the aqueous cleavage of the Si-C bond of Si(OH)3-CH2SiH3 (a cluster model of SiC or SiCO) by HF with H3O⁺ (3 further explicit waters, etchant at 1 mol/L, its parts already together, dissociative path) was studied in PBE0-D3(BJ)/SMD//B3LYP-D4 (remark: this method missed its lab check; no saddle was found, so a constrained structure stands in for it), where its Gibbs energy of the second transition state relative to the separated reactants (Si-C breaks, 25 °C) equals 137.8 kJ/mol. Within r²SCAN-D4/SMD//B3LYP-D4, the aqueous cleavage of the Si-O bond of SiF3-OB(OH)2 (a cluster model of borosilicate glass) by HF with H3O⁺ (3 further explicit waters, etchant at 1 mol/L, its parts already together, associative path) (remark: this method missed its lab check; a structure keeps a stray imaginary mode) is found to have a Gibbs energy of the second transition state relative to the separated reactants (Si-O forms and H transfer, 25 °C) of 29.7 kJ/mol.